Simulation summary

compound	symmetry	functional	remark	enthalpy of mixing ΔH_mix from the P3m1 end members B2NP and B2NSb [meV atom⁻¹]
B6N3Sb2P	P31m	r2SCAN+SOC	doubtful: the cell and its end members may not have kept one structure	51.13